Simulation summary

[r2SCAN+U+rVV10] MnCr3V3O7(OH)7 (space group P1): density = 3.92 g/cm³, energy above competing phases = 37 meV/atom